Calculated properties

Zr3Ti3NiAs2 (No. 189) was studied in r2SCAN (remark: metallic, and in good metals electrons carry most of the heat), where its K/μ equals 1.83, its longitudinal acoustic velocity equals 6.06 km s⁻¹, its shear wave velocity equals 3.41 km s⁻¹, its average sound velocity equals 3.79 km s⁻¹, its Debye temperature θD equals 435 K and its minimum lattice thermal conductivity κ_min equals 1.1 W/m·K.
SrRhSn2 (No. 63) was studied in r2SCAN (remark: metallic, and in good metals electrons carry most of the heat), where its K/μ equals 2.92, its longitudinal acoustic velocity equals 3.86 km s⁻¹, its shear wave velocity equals 1.87 km s⁻¹, its average sound velocity equals 2.10 km s⁻¹, its Debye temperature θD equals 212 K and its minimum lattice thermal conductivity κ_min equals 0.48 W/m·K.
Bi2GeO5 (No. 36) was studied in r2SCAN, where its K/μ equals 1.50, its longitudinal acoustic velocity equals 3.96 km s⁻¹, its shear wave velocity equals 2.35 km s⁻¹, its average sound velocity equals 2.61 km s⁻¹, its Debye temperature θD equals 317 K and its minimum lattice thermal conductivity κ_min equals 0.81 W/m·K.
Within r2SCAN, α-P3N5 (No. 15) is found to have a K/μ of 1.65, a longitudinal acoustic velocity of 10.0 km s⁻¹, a shear wave velocity of 5.81 km s⁻¹, an average sound velocity of 6.45 km s⁻¹, a Debye temperature θD of 831 K and a minimum lattice thermal conductivity κ_min of 2.3 W/m·K.
Y2MgPd4Ge3 (No. 115) was studied in r2SCAN (remark: metallic, and in good metals electrons carry most of the heat), where its K/μ equals 3.86, its longitudinal acoustic velocity equals 4.51 km s⁻¹, its shear wave velocity equals 1.98 km s⁻¹, its average sound velocity equals 2.24 km s⁻¹, its Debye temperature θD equals 252 K and its minimum lattice thermal conductivity κ_min equals 0.67 W/m·K.
Within r²SCAN+rVV10, CuInTeS (No. 9) is found to have a K/μ of 2.59, a longitudinal acoustic velocity of 4.12 km s⁻¹, a shear wave velocity of 2.08 km s⁻¹, an average sound velocity of 2.33 km s⁻¹, a Debye temperature θD of 237 K and a minimum lattice thermal conductivity κ_min of 0.54 W/m·K.
Zr3C2Sb (No. 194) was studied in r2SCAN (remark: metallic, and in good metals electrons carry most of the heat), where its K/μ equals 1.87, its longitudinal acoustic velocity equals 6.24 km s⁻¹, its shear wave velocity equals 3.49 km s⁻¹, its average sound velocity equals 3.88 km s⁻¹, its Debye temperature θD equals 455 K and its minimum lattice thermal conductivity κ_min equals 1.1 W/m·K.
Within r2SCAN, NdRu3B2 (No. 191) (remark: metallic, and in good metals electrons carry most of the heat) is found to have a K/μ of 2.10, a longitudinal acoustic velocity of 6.22 km s⁻¹, a shear wave velocity of 3.36 km s⁻¹, an average sound velocity of 3.75 km s⁻¹, a Debye temperature θD of 470 K and a minimum lattice thermal conductivity κ_min of 1.3 W/m·K.
Within r2SCAN, TlGe3TaO9 (P-6c2) is found to have a K/μ of 2.03, a longitudinal acoustic velocity of 4.71 km s⁻¹, a shear wave velocity of 2.57 km s⁻¹, an average sound velocity of 2.86 km s⁻¹, a Debye temperature θD of 341 K and a minimum lattice thermal conductivity κ_min of 0.87 W/m·K.
Y6AsP3S2 (No. 12) was studied in r2SCAN (remark: metallic, and in good metals electrons carry most of the heat), where its K/μ equals 1.44, its longitudinal acoustic velocity equals 6.11 km s⁻¹, its shear wave velocity equals 3.67 km s⁻¹, its average sound velocity equals 4.06 km s⁻¹, its Debye temperature θD equals 427 K and its minimum lattice thermal conductivity κ_min equals 0.93 W/m·K.
Sr4Ga3Ge (No. 25) was studied in r2SCAN (remark: metallic, and in good metals electrons carry most of the heat), where its K/μ equals 1.54, its longitudinal acoustic velocity equals 3.86 km s⁻¹, its shear wave velocity equals 2.28 km s⁻¹, its average sound velocity equals 2.53 km s⁻¹, its Debye temperature θD equals 240 K and its minimum lattice thermal conductivity κ_min equals 0.48 W/m·K.
Within r2SCAN, Hf6RhIn2 (No. 189) (remark: metallic, and in good metals electrons carry most of the heat) is found to have a K/μ of 2.17, a longitudinal acoustic velocity of 4.00 km s⁻¹, a shear wave velocity of 2.14 km s⁻¹, an average sound velocity of 2.39 km s⁻¹, a Debye temperature θD of 257 K and a minimum lattice thermal conductivity κ_min of 0.60 W/m·K.
La4Zn3Ga (R-3m) was studied in r2SCAN (remark: metallic, and in good metals electrons carry most of the heat), where its K/μ equals 1.91, its longitudinal acoustic velocity equals 3.63 km s⁻¹, its shear wave velocity equals 2.02 km s⁻¹, its average sound velocity equals 2.25 km s⁻¹, its Debye temperature θD equals 224 K and its minimum lattice thermal conductivity κ_min equals 0.48 W/m·K.
Within r2SCAN, ZnBeSe2 (No. 33) is found to have a K/μ of 1.76, a longitudinal acoustic velocity of 5.08 km s⁻¹, a shear wave velocity of 2.89 km s⁻¹, an average sound velocity of 3.21 km s⁻¹, a Debye temperature θD of 354 K and a minimum lattice thermal conductivity κ_min of 0.83 W/m·K.
Within r²SCAN+rVV10, La2AgGaTe5 (No. 36) is found to have a K/μ of 2.28, a longitudinal acoustic velocity of 3.40 km s⁻¹, a shear wave velocity of 1.79 km s⁻¹, an average sound velocity of 2.00 km s⁻¹, a Debye temperature θD of 191 K and a minimum lattice thermal conductivity κ_min of 0.40 W/m·K.
Within r2SCAN, Ba2Zn3Al5 (Ibam) (remark: metallic, and in good metals electrons carry most of the heat) is found to have a K/μ of 1.43, a longitudinal acoustic velocity of 4.85 km s⁻¹, a shear wave velocity of 2.92 km s⁻¹, an average sound velocity of 3.23 km s⁻¹, a Debye temperature θD of 340 K and a minimum lattice thermal conductivity κ_min of 0.74 W/m·K.
Within r²SCAN+rVV10, C8H7CuIN3 (No. 2) is found to have a K/μ of 2.66, a longitudinal acoustic velocity of 3.03 km s⁻¹, a shear wave velocity of 1.51 km s⁻¹, an average sound velocity of 1.70 km s⁻¹, a Debye temperature θD of 227 K and a minimum lattice thermal conductivity κ_min of 0.68 W/m·K.
Within r²SCAN+U, FeSc2TiO6 (P1) is found to have a K/μ of 2.54, a longitudinal acoustic velocity of 8.01 km s⁻¹, a shear wave velocity of 4.07 km s⁻¹, an average sound velocity of 4.56 km s⁻¹, a Debye temperature θD of 608 K and a minimum lattice thermal conductivity κ_min of 1.8 W/m·K.
Within r2SCAN, ordered RbMg0.5Cd0.5F3 (No. 225) is found to have a K/μ of 1.95, a longitudinal acoustic velocity of 5.07 km s⁻¹, a shear wave velocity of 2.80 km s⁻¹, an average sound velocity of 3.12 km s⁻¹, a Debye temperature θD of 376 K and a minimum lattice thermal conductivity κ_min of 0.97 W/m·K.
Within r²SCAN+rVV10, CaLa5Te8 (No. 82) (remark: metallic, and in good metals electrons carry most of the heat) is found to have a K/μ of 2.01, a longitudinal acoustic velocity of 3.67 km s⁻¹, a shear wave velocity of 2.01 km s⁻¹, an average sound velocity of 2.24 km s⁻¹, a Debye temperature θD of 210 K and a minimum lattice thermal conductivity κ_min of 0.42 W/m·K.
Ca3SbP (No. 62) was studied in r²SCAN+rVV10, where its K/μ equals 1.89, its longitudinal acoustic velocity equals 4.95 km s⁻¹, its shear wave velocity equals 2.76 km s⁻¹, its average sound velocity equals 3.07 km s⁻¹, its Debye temperature θD equals 293 K and its minimum lattice thermal conductivity κ_min equals 0.60 W/m·K.
Co2GaGe (No. 225) was studied in r2SCAN (remark: metallic, and in good metals electrons carry most of the heat), where its K/μ equals 3.21, its longitudinal acoustic velocity equals 5.30 km s⁻¹, its shear wave velocity equals 2.49 km s⁻¹, its average sound velocity equals 2.80 km s⁻¹, its Debye temperature θD equals 366 K and its minimum lattice thermal conductivity κ_min equals 1.1 W/m·K.
Rb2MoAs2O9 (No. 2) was studied in r2SCAN, where its K/μ equals 1.78, its longitudinal acoustic velocity equals 3.53 km s⁻¹, its shear wave velocity equals 2.00 km s⁻¹, its average sound velocity equals 2.22 km s⁻¹, its Debye temperature θD equals 257 K and its minimum lattice thermal conductivity κ_min equals 0.63 W/m·K.
Within r2SCAN, Ca3AlP3 (No. 64) is found to have a K/μ of 1.94, a longitudinal acoustic velocity of 6.38 km s⁻¹, a shear wave velocity of 3.53 km s⁻¹, an average sound velocity of 3.93 km s⁻¹, a Debye temperature θD of 409 K and a minimum lattice thermal conductivity κ_min of 0.91 W/m·K.